{"formula": "bare Si(100), with buckled dimers (p(2×2))", "case": "one impact of a neutral 35 eV Ar atom, incident along the normal, aimed at a point 0.1 Å from the highest Si atom, on a line that passes 0.10 Å from Si at the top and 1.82 Å from Si 1.4 Å below the top, slab at 0 K", "xc": "RPBE on r²SCAN geometries", "remark": "not checked against measurements; the slab is thin for this impact; not converged with the k-mesh; one trajectory, not a mean", "residual energy change ΔE (relaxed slab and departed species at rest minus unperturbed slab and free projectile) [eV]": 5.47}
{"formula": "α-cristobalite SiO2(101) surface with 4.9 Cl atoms per nm²", "case": "one impact of a neutral 25 eV Ar atom, incident along the normal, on a line that passes 1.52 Å from Cl 1.5 Å above the top and 1.48 Å from Si 0.5 Å below the top, slab at 0 K", "xc": "PBEsol on r²SCAN geometries", "remark": "not checked against measurements; one trajectory, not a mean", "ΔE_lasting = E(relaxed slab with Ar) + E(whatever left it, at rest) − E(untouched slab) − E(free Ar) [eV]": 1.71}